Computed values

- Sn4As3 (#160): r2SCAN+rVV10 plasma frequency along a 3.86 eV, plasma frequency along b 3.86 eV, plasma frequency along c 4.89 eV, highest plasma frequency of any direction 4.89 eV
- DyICl2 (#63): HSE06 (remark: 4f levels left out) computed least direct gap 3.57 eV
- PdAuO2 (C2/m): r2SCAN volume 14 Å³/atom
- Mg3NiO4 (#221), start: r²SCAN: DFT (r2SCAN) band gap of the r2SCAN run from which G0W0 starts 2.85 eV
- ZnNiGeO4 (#91): Boltzmann equation in r2SCAN+U share of the lattice thermal conductivity that is tunnelling between modes at 300 K by the Boltzmann equation in r2SCAN+U 2.50 %, mean width of the phonons, as a share of their frequency, at 300 K by the Boltzmann equation in r2SCAN+U 1.13 %
- AlTe (#194): derived from AMSET without the carriers' screening of phonons (r2SCAN's bands fitted to HSE06's, with spin-orbit coupling), and from the phonons' Boltzmann equation (r2SCAN+rVV10) peak figure of merit with holes at 600 K for the lattice scaled from 300 K 0.081
- Hf3SnO8 (P2): r2SCANh magnetic moment 0.0 μB/atom
- Mg3Te2Se (#9): at 0 K, r2SCAN+rVV10 largest clamped Pockels coefficient r 0.99 pm/V, clamped n³r in the best direction 10.4 pm/V, largest clamped n³r over the permittivity along the field 1.46 pm/V